Simulation summary

Formula; Case; Method; Remark; Result
bare ruthenium(0001); "reaction Hf(MeCp)2Me2 → Hf(MeCp)Me2* + MeCp* (Hf(MeCp)2Me2 = dimethylbis(methylcyclopentadienyl)hafnium) at a full inhibitor layer of aniline (bound by aniline → C6H6N* + ½ H2; 1.9 per nm²), 10 Pa gas pressure, 1.57 nm² cell"; transition-state theory on r2SCAN+rVV10; "not checked against measurements; from a constrained structure, not a true saddle; other bonds change too; with estimated vibrations"; "lg(A/s⁻¹) for the forward reaction of the adsorbed reactant, T = 250 °C 11.8; lg(k/s⁻¹) for the reaction starting from the adsorbed state, 250 °C 1.1"
bare tungsten(110); "dimethylbis(methylcyclopentadienyl)hafnium adsorbed on a full inhibitor layer of butanethiol (bound by BuSH → C4H9S* + ½ H2; 6.1 per nm²), less one molecule per cell,, 1.48 nm² supercell"; r2SCAN+rVV10; "not checked against measurements; the reference layer relaxed to a lower form"; ΔE_ads for the molecularly adsorbed state (negative = stable) -0.65 eV
bare Cu(111); "reaction Ru(chd)(CO)3 → Ru(chd)(CO)2* + CO* (Ru(chd)(CO)3 = tricarbonyl(1,3-cyclohexadiene)ruthenium) at a full inhibitor layer of acetic acid (bound by AcOH → C2H3O2* + ½ H2; 6.7 per nm²), less one molecule per cell,, 1.48 nm² cell"; optB88-vdW//r2SCAN+rVV10; not checked against measurements; reaction energy before product desorption, relative to the separated reactants 0.24 eV
non-crystalline TiO₂ with 4.1 surface OH groups per square nanometer; reaction O-H* + Mo(C6H6)2 → O-Mo(C6H6)(C6H6·H)*, 10 Pa gas pressure, 1.46 nm² cell; transition-state theory on optB88-vdW//r2SCAN+rVV10; "r2SCAN+rVV10 missed its lab check on sticking probabilities; a lower path may exist; an electron probably moves on adsorption; one patch of a glass that a learned potential made; the adsorbed molecule is an ion; the path was followed in a higher electronic state; with estimated vibrations"; lg(k/s⁻¹) for the reaction starting from the adsorbed state, 250 °C -1.9
non-crystalline SiO₂ with 4.1 surface OH groups per square nanometer; "reaction Ru(PhEt)(Et-chd) → Ru(PhEt)* + Et-chd (Ru(PhEt)(Et-chd) = (1-ethyl-1,4-cyclohexadiene)(ethylbenzene)ruthenium) at a full inhibitor layer of (dimethylamino)trimethylsilane (bound by SiMe3(NMe2) + H* → SiC3H9* + C2H7N; 2.8 per nm²), 10 Pa gas pressure, 1.45 nm² cell"; transition-state theory on ωB97M-V//r2SCAN+rVV10; "not checked against measurements; a higher saddle may lie on the way; crowded by its periodic images; from a constrained structure, not a true saddle; one patch of a glass that a learned potential made; the constraint may raise the top; the slab has a lower form; the true top may be higher; with estimated vibrations"; lg(k/s⁻¹) for the reaction starting from the adsorbed state, 250 °C -21.5
O-precovered Mo(110) (θ = 0.5 ML, threefold hollows, 2×1 structure); "reaction Ru(EtCp)2 → C14H17Ru* + H* (by C-H scission, on the surface's metal atoms; Ru(EtCp)2 = bis(ethylcyclopentadienyl)ruthenium), 10 Pa gas pressure, 1.12 nm² cell"; transition-state theory on optB88-vdW//r2SCAN+rVV10; r2SCAN+rVV10 missed its lab check on sticking probabilities; "Arrhenius activation energy referenced to the adsorbed state at 250 °C 0.66 eV; lg(k/s⁻¹) for the reaction starting from the adsorbed state, 250 °C 6.3; log10(k_rev/s⁻¹) at 250 °C 6.0; log10 of the reactive sticking probability at 250 °C -0.8"
Cu2O(100) with 5.6 bridging OH per nm² (a model of copper's native oxide), carrying the product of O-H* + Ru(EtCp)(NC4H4) → O-Ru(EtCp)* + pyrrole; H2 adsorbed, 1.43 nm² supercell; rev-vdW-DF2//r2SCAN+rVV10; "not checked against measurements; the precursor's own reaction is doubtful"; ΔE_ads for the molecularly adsorbed state (negative = stable) -0.10 eV
amorphous HfO2 with 6.7 OH per nm²; "reaction O-H* + ZrCp(NMe2)3 → O-Zr(C5H5)(NMe2)2* + HNMe2 (ZrCp(NMe2)3 = (cyclopentadienyl)tris(dimethylamido)zirconium) at a full inhibitor layer of (dimethylamino)trimethylsilane (bound by SiMe3(NMe2) + H* → SiC3H9* + C2H7N; 2.5 per nm²), 1.19 nm² cell"; ωB97M-V//r2SCAN+rVV10; "not checked against measurements; a surface atom is drawn up, over an unknown barrier; an unconfirmed saddle; one patch of a glass that a learned potential made"; "ETS − E(separated reactants) 1.10 eV; activation energy from the adsorbed state 2.02 eV"
GaN(0001) with 75% of the surface Ga atoms bearing OH and 25% bearing H₂O; reaction O-H* + HfCl4 → O-HfCl3* + HCl, 1.05 nm² supercell; rev-vdW-DF2//r2SCAN+rVV10; "r2SCAN+rVV10 missed its lab check on barriers; a lower path may exist; includes a surface proton's move; other bonds change too; the polar slab has an unscreened field; the slab has a lower form"; activation energy from the adsorbed state 0.33 eV
bare TiN(100) slab; "H2 adsorbed on a full inhibitor layer of diethyl sulfide (bound by Et2S → C2H5S* + C2H5*; 2.2 per nm²), 10 Pa gas pressure, 1.78 nm² cell"; transition-state theory on r2SCAN+rVV10; this method missed its lab check on layers' densities and losses; log10 of the equilibrium fractional coverage by the intact molecule at 250 °C, ignoring reactions -9.3
Si(100)-(2×1), with one H on each dimer atom, carrying the product of RuO4 → RuO3* + O* (with further changes of bonds, opening one of the surface's Si-Si bonds, with one of its O inserted into a bond of the surface); H2 adsorbed, 1.18 nm² supercell; transition-state theory on rev-vdW-DF2//r2SCAN+rVV10; "not checked against measurements; the precursor's own reaction is doubtful; the reference surface relaxed to a lower form"; "log10 k_des (k_des in s⁻¹) for desorption of the intact molecule at 150 °C 12.8; log10 k_des (k_des in s⁻¹) for desorption of the intact molecule at 250 °C 12.8; log10 k_des (k_des in s⁻¹) for desorption of the intact molecule at 350 °C 12.7; log10 k_des (k_des in s⁻¹) for desorption of the intact molecule at 450 °C 12.7"
non-crystalline Al₂O₃ with 7.2 surface OH groups per square nanometer; "reaction [C5H7O2]* + Hf(NMe2)4 → NMe2* + [C5H7O2]Hf(NMe2)3* (Hf(NMe2)4 = tetrakis(dimethylamido)hafnium) at a full inhibitor layer of acetylacetone (enol) (bound by Hacac + OH* → C5H7O2* + H2O; 3.6 per nm²), 10 Pa gas pressure, 1.11 nm² cell"; transition-state theory on ωB97M-V//r2SCAN+rVV10; "not checked against measurements; from a constrained structure, not a true saddle; one patch of a glass that a learned potential made; the slab has a lower form; the top may be a constrained point on the way into the layer; with estimated vibrations"; lg(k/s⁻¹) for the reaction starting from the adsorbed state, 250 °C -8.0
amorphous WO3 with 4.1 OH per nm² (a model of tungsten's native oxide), carrying the product of O-H* + Ru(acac)2(CO)2 → O-Ru(acac)(CO)2* + Hacac; reaction Ru(acac)(CO)2* + H2 → RuH(CO)2* + Hacac, 10 Pa gas pressure, 1.46 nm² cell; transition-state theory on optB88-vdW//r2SCAN+rVV10; "not checked against measurements; a lower path may exist; one patch of a glass that a learned potential made; the precursor's own reaction is doubtful"; "Arrhenius activation energy referenced to the adsorbed state at 250 °C 1.52 eV; lg(k/s⁻¹) for the reaction starting from the adsorbed state, 250 °C -4.0; log10(k_rev/s⁻¹) at 250 °C 1.9; log10 of the reactive sticking probability at 250 °C -17.4"
bare platinum(111); bis(acetylacetonato)dicarbonylruthenium adsorbed, 1.67 nm² supercell; r2SCAN+rVV10; the adsorbed molecule has a nearly broken bond; "shortest adsorbate–surface C–Pt distance (C of the adsorbate, Pt of the surface) 2.00 Å; shortest adsorbate–surface Ru–Pt distance (Ru of the adsorbate, Pt of the surface) 2.62 Å; shortest adsorbate–surface O–Pt distance (O of the adsorbate, Pt of the surface) 2.14 Å; Δd_max(Ru–O)/d0 upon adsorption 115 %; q_Bader of the adsorbed molecule 0.01 e"
amorphous Si2N2O with 1.7 NH2, 3.4 OH and 3.4 NH per nm²; reaction O-H* + Ru(PhEt)(Et-chd) → O-Ru(PhEt)(Et-chd·H)* (Ru(PhEt)(Et-chd) = (1-ethyl-1,4-cyclohexadiene)(ethylbenzene)ruthenium), 1.18 nm² cell, gas at 10 Pa; transition-state theory on rev-vdW-DF2//r2SCAN+rVV10; "this method missed its lab check on sticking probabilities; a lower path may exist; its edge-sharing tetrahedra may be unusually reactive; one patch of a glass that a learned potential made; the slab has a lower form"; "Arrhenius activation energy referenced to the adsorbed state at 250 °C 1.50 eV; lg(k/s⁻¹) for the reaction starting from the adsorbed state, 250 °C -2.3; log10(k_rev/s⁻¹) at 250 °C 5.5; log₁₀ of the forward reaction rate per surface site (s⁻¹) at 250 °C, back reaction ignored -9.5"
β-Si₃N₄(0001) (surface coverage per nm²: 6.0 Cl, 6.0 NH); reaction Ru(tmm)(CO)3 → Ru(tmm)(CO)2* + CO (Ru(tmm)(CO)3 = tricarbonyl(trimethylenemethane)ruthenium), 10 Pa gas pressure, 1.50 nm² cell; transition-state theory on r2SCAN+rVV10; this method missed its lab check on sticking probabilities; "log10(r_net / s⁻¹) per site at 150 °C, competing reactions neglected -17.7; log10(r_net / s⁻¹) per site at 250 °C, competing reactions neglected -14.1; log10(r_net / s⁻¹) per site at 350 °C, competing reactions neglected -11.7; log10(r_net / s⁻¹) per site at 450 °C, competing reactions neglected -9.9"
Si0.5Ge0.5(100)-(2×1), with one H on each dimer atom; reaction Si-H* + MoF6 → Si-F* + MoHF5, 1.22 nm² cell; r2SCAN+rVV10; "this method missed its lab check on barriers; one random arrangement of the alloy; the path was followed in a higher electronic state"; ETS − E(separated reactants) 0.26 eV
wurtzite CoO(0001) with 5.7 bridging OH per nm² (a model of cobalt's native oxide), carrying the product of O-H* + Mo(NtBu)2(NMe2)2 → O-Mo(NtBu)2(NMe2)* + HNMe2; reaction Mo(NtBu)2(NMe2)* + H2 → MoH(NtBu)2* + HNMe2, 10 Pa gas pressure, 1.40 nm² cell; transition-state theory on r2SCAN+rVV10; "not checked against measurements; the reference surface relaxed to a lower form; with estimated vibrations"; "log10(r_net / s⁻¹) per site at 150 °C, competing reactions neglected -10.6; log10(r_net / s⁻¹) per site at 250 °C, competing reactions neglected -8.0; log10(r_net / s⁻¹) per site at 350 °C, competing reactions neglected -6.3; log10(r_net / s⁻¹) per site at 450 °C, competing reactions neglected -5.0"